Formula; Case; Method; Remark; O 1s binding energy shift in the initial-state approximation, relative to the O mean in the pristine film [eV]; Initial-state O 1s core-level binding energy shift relative to the same atom in the defect-free structure [eV]
amorphous InGaZnO4 quenched at 270 K/ps; "O atom (bonded to 3 In and 1 Zn; 3.16 Å from the defect) at interstitial H (charge +1; as a hydroxyl; nearest metals Zn at 2.4 Å, In at 2.6 Å, Ga at 2.6 Å, In at 2.8 Å and In at 2.9 Å)"; r2SCAN; "not checked against measurements; a learned potential made the glass; without the cell's charged background, about 0.2 eV higher per unit of positive charge; with the core hole its sign may differ"; 0.24; 0.07